First-principles data

amorphous InGaZnO4, In atom (bonded to 6 O; 3.10 Å from the defect) at interstitial H (charge -1; as H on metal; nearest metals In at 1.9 Å, Zn at 2.1 Å, Ga at 2.1 Å, Zn at 2.3 Å and In at 3.1 Å) by LAK on r2SCAN geometries (remark: such values missed their lab check, which had only other elements; a learned potential made the glass; usually not the lowest form at this charge) => C_Q (e²qQ/h) of ¹¹⁵In 150 MHz